Simulation summary

Within r²SCAN+rVV10, one Ne atom in a-C:H with 36 at.% H (modeled as C96H54) (one simulation cell's bottleneck, ring of 21 C atoms, centered 1.44 Å from the closest atom of the pristine glass, closest contact Ne···H = 1.91 Å) (remark: the glass is a bond-switching model) is found to have a length of the hop over the barrier of 5.4 Å, a largest net move of an atom of the glass in the hop over the barrier of 0.2 Å, a barrier of that single hop from its shallower side (at coarser settings) of 0.70 eV and a barrier of that single hop from its deeper side (at coarser settings) of 0.84 eV.